tetragonal CuZrBa (space group P4/nmm) / r2SCAN / bulk resistivity at room temperature 113.5 μΩ cm
orthorhombic MoTaN2 (space group Pmn21) / WC (remark: doubtful: it includes the strain energy of another functional's geometry) / heat of formation -0.60 eV atom⁻¹
AlTaO4 (space group Cmmm) / r2SCAN / D_calc 7.294 g/cc / mean nearest-neighbour distance 1.940 Å / length of lattice vector a 6.380 Å / b lattice parameter 6.496 Å / c lattice constant 2.987 Å / Al-site bond length averaged over the 6 nearest neighbours 1.934 Å [observed: AlTaO4 (alumotantite, Pbcn): density 7.47 g/cm³]
rhombohedral Cu2MgBa (space group R3m) / r2SCAN / ρ_ph(300 K) in the ab plane 22.06 μΩ cm / phonon-limited electrical resistivity ρ_c at 300 K 52.31 μΩ cm / electron-phonon mass enhancement parameter λ 0.451 / electron mean free path (EMFP) at 300 K 6.800 nm
rhombohedral CO2 (space group R-3m), at 1.5 gigapascals / G0W0+BSE / lowest direct exciton binding energy 5.025 eV / lowest bright exciton energy 10.30 eV / index of refraction at 589 nm (excitons included) 1.487 [observed: CO2 (cubic) at ambient pressure: refractive index 1.4 (at 589 nm, solid CO2)]
tetragonal ZnRb2Cl4 (space group I4/mmm), using the Rb2CdCl4 cell parameters / HSE06+BSE / lowest direct exciton binding energy 0.982 eV / lowest bright exciton energy 4.065 eV / index of refraction at 589 nm (excitons included) 1.809
LaOsSi3 (space group I4mm), -2% biaxial strain in the (001) plane / PBEsol / average volume per atom 17.5 A^3/atom
zircon-type VLaO4 / r2SCAN / shear modulus (VRH average) 35.55 GPa / VRH Young's modulus 96.78 GPa / elastic stiffness coefficient c11 200.4 GPa / elastic stiffness coefficient c12 36.49 GPa / elastic stiffness coefficient c13 78.66 GPa / elastic stiffness coefficient c33 293.9 GPa
tetragonal ordered K2Te0.5Se0.5 (space group P4/mmm) / PBEsol+D3(BJ)-ATM / static k value 5.7
A-type Y2O3 (space group P-3m1), +2.4% biaxial strain in the (0001) plane, other dimensions held / r2SCAN / mean nearest-neighbour distance 2.315 Å / shortest Y–neighbor distance in the first coordination shell 2.240 Å / d_max from Y to its first coordination shell 2.614 Å
SnGeSi2O8 (space group Cmm2) / DD-RSH-CAM / calculated minimum direct band gap 5.979 eV
trigonal Ga3InP3Sb (space group P3m1), at 2 gigapascals / r2SCAN / lowest ω_opt(Γ) (< 0 if imaginary) 43.06 1/cm
monoclinic RbPBr6 (space group C2/m), (001) plane strained biaxially by +3% / LDA / lowest ω_opt(Γ) (< 0 if imaginary) 27.91 1/cm
orthorhombic ZnCdMg2Se4 (space group Amm2) / r²SCANh+SOC / calculated minimum direct band gap 2.575 eV
trigonal MoW3S3Se5 (space group P3m1), (0001) plane strained biaxially by +1% / OFR2 / calculated E_g 0.53 eV
rhombohedral BaSiF6 (space group R-3m), +3% strain applied along the [0001] axis / LDA / E_strain 3.743 meV/atom / σ (uniaxial, tension positive) 3.606 GPa
tetragonal TaTiSi (space group P4/nmm) / LDA / electronic density of states near the Fermi level (within about 0.2 eV) 0.555 states/eV per atom
orthorhombic GaAlSrS2Se2 (space group Ama2) / HSE06 (remark: doubtful: it includes the strain energy of another functional's geometry) / ΔE_mix vs. Cccm SrGa2S2Se2 and Cccm SrAl2S2Se2 0.967 meV/atom
monoclinic SnAuAg4 (space group C2) / MACE-MPA-0 (machine-learned potential) / average volume per atom 18.9 A^3/atom
monoclinic Cu4SiGeS6 (space group Cm), using the Cu4SiGeSe6 cell parameters / r2SCAN / mean nearest-neighbour distance 2.254 Å / S-site bond length averaged over the 4 nearest neighbours 2.412 Å
rhombohedral TiSiCSn (space group R3m) / HSE06 / calculated E_g 0.00 eV
tetragonal Cd2K3Cl7 (space group I4/mmm) / r²SCAN+D3(BJ) / heat of formation -1.85 eV atom⁻¹
trigonal Zn2MgO3 (space group P-3m1) / r2SCAN / D_calc 5.853 g/cc / mean nearest-neighbour distance 2.117 Å / length of lattice vector a 3.008 Å / c lattice constant 7.350 Å / shortest Zn–X distance (X any atom) 2.135 Å
trigonal ordered MgSe0.5Te0.5 (space group P3m1) / HSE06 / average volume per atom 29.8 A^3/atom
trigonal SnInAuPd2 (space group P3m1) / MACE-MPA-0 (machine-learned potential) / bulk modulus K 86 GPa
cubic PbBaO3 / r2SCAN / electronic density of states near the Fermi level (within about 0.2 eV) 0.201 states/eV per atom
tetragonal GaInAsP (space group P-4m2), +1.5% [001] uniaxial strain, lateral dimensions fixed / HSE06 / calculated minimum direct band gap 1.044 eV / E_strain 1.854 meV/atom / σ (uniaxial, tension positive) 1.623 GPa
tetragonal GaCuBe2Te4 (space group I-42m) / LDA / lowest ω_opt(Γ) (< 0 if imaginary) 75.84 1/cm / mean electronic dielectric constant ε_∞ 9.890 / static refractive index n(0) averaged over directions 3.145
ScPtGa (space group P-6m2) / HSE06 / lowest ω_opt(Γ) (< 0 if imaginary) 105.6 1/cm
orthorhombic Ge5C (space group Imm2) / GFN1-xTB (tight binding) / electronic density of states near the Fermi level (within about 0.4 eV) 0.068 states/eV per atom / largest normal-mode wavenumber at the simulation cell's Brillouin-zone center 483.3 1/cm
CaBr2Cl2 (space group P-1) / optB88-vdW / directionally averaged hole effective mass (harmonic mean) 1.462 mₑ / ΔE_mix vs. P-1 CaCl4 and P-1 CaBr4 -0.172 meV/atom
orthorhombic HfTa3C4 (space group Pmmm) / HSE06 / elastic-constant Debye temperature T_D 600.5 K